Simulation summary

compound  system  method  remark  minimum Ni-O distance from the solute [Å]  minimum Ni-Si distance from the solute [Å]  minimum Ni-Ti distance from the solute [Å]  atoms-in-molecules (AIM) charge of the Ni solute atom [e]  Voronoi volume of the Ni solute [Å3]
Ni incorporated on the Si sublattice where C54-type TiSi2(001) coherently joins O-terminated low-quartz SiO2(0001)  most stable site, solute coverage 1 atom/0.59 nm², coincidence of 1:1 surface cells, twist angle 0.1°, in-plane strain in SiO2 of -2.9% and -3.4%, axes ordered a < b < c  DFT-r2SCAN  an idealized interface, with no sites tried inside the SiO2  1.86  2.16  2.53  -0.20  13.5